First-principles data

NaOsF6 (space group R-3m) | r2SCAN meta-GGA | volume per atom: 14 Å3/atom
Ni4Ag (space group C2/m) | LDA (VWN) | D(E) averaged from about 0.4 eV below to about 0.4 eV above EF: 1.442 states/eV per atom | spin polarization near the Fermi level: -59.40 % | largest local magnetic moment (spin contribution): 0.660 μ_B
YSc2Au3 (space group P4/mmm) | DFT (PBEsol) | formation enthalpy: -0.8 eV per atom
Ti3Cu4Ge2 (space group P-62m) | MACE-MPA-0 (machine-learned potential) | VRH shear modulus G: 61.37 GPa | aggregate Young's modulus Y (VRH): 160.3 GPa | single-crystal elastic constant C11: 210.3 GPa | single-crystal elastic constant C12: 88.06 GPa | single-crystal elastic constant C13: 113.5 GPa | single-crystal elastic constant C33: 189.2 GPa
ZrPt2S3Se3 (space group P3m1) | rVV10 (remark: without LO-TO splitting) | maximum zone-center phonon frequency (no LO-TO splitting): 307 cm-1
MgPdAu6 (space group I4/mmm) | EAM (force field) | single-crystal elastic constant C44: 45.17 GPa | Poisson's ratio from the Hill-averaged bulk and shear moduli: 0.409 | longitudinal wave velocity of the polycrystalline aggregate: 3.383 km s⁻¹ | polycrystalline transverse sound velocity: 1.326 km s⁻¹ | θD from the mean sound velocity: 174.0 K
AgGaCl3Br (space group P1) | DFT (PBEsol) | static dielectric constant: 5
Sc2N (space group R-3m) | HSEsol | single-crystal elastic constant C13: 33.06 GPa | single-crystal elastic constant C33: 216.5 GPa | single-crystal elastic constant C44: 35.67 GPa | Poisson's ratio from the Hill-averaged bulk and shear moduli: 0.260 | longitudinal wave velocity of the polycrystalline aggregate: 7.340 km s⁻¹ | polycrystalline transverse sound velocity: 4.179 km s⁻¹